Calculated properties

Calculations on the etch step (*O)2SiF2 + HF(g) → (*O)SiF3 + *OH (HF breaking the Si-O back bond, with a neighbouring group of the surface as the proton's relay) on OH-terminated a-SiO2, 4.1 OH/nm² (1.45 nm² cell, Si site starting with 1.58 and 1.58 Å bonds to F and 1.59 and 1.61 Å bonds to O) with r2SCAN+rVV10 (remark: one patch of a glass that a learned potential made; one site of one small amorphous model; the surface is metastable, as it has a lower form) yield a length of the new Si-F bond in the product of 1.57 Å, a length of the new O-H bond in the product (shorter of two) of 0.96 Å and a length of the new O-H bond in the product (longer of two) of 0.96 Å.

Calculations on the etch step (*N)(*O)2SiF + HF(g) + HF(g) → (*N)(*O)SiF2 + *OH + HF(g) (HF breaking the Si-O back bond, with a second HF as the proton's relay) on amorphous Si2N2O with 1.7 NH2, 3.4 OH and 3.4 NH per nm² (at the Si that starts bonded to F at 1.59, O at 1.62, O at 1.62 and N at 1.70 Å, whose 1.62 Å bond breaks, 1.18 nm² cell) with r2SCAN+rVV10 (remark: its edge-sharing tetrahedra may be unusually reactive; one patch of a glass that a learned potential made; one site of one small amorphous model; the surface is metastable, as it has a lower form) yield a length of the new Si-F bond in the product of 1.58 Å and a length of the new O-H bond in the product of 0.97 Å.

With r2SCAN+rVV10, we obtain for the etch step (*N)2(*NH)Si(NH2) + HF(g) + NH3(g) → (*N)(*NH)SiF(NH2) + *NH + NH3(g) (HF breaking the Si-N back bond (to *N), with NH3 as the proton's relay) on β-Si3N4(0001) passivated by 6.0 NH2 and 6.0 NH per nm² (periodic surface cell, 1.50 nm² in area) a length of the new Si-F bond in the product of 1.64 Å and a length of the new N-H bond in the product of 1.00 Å.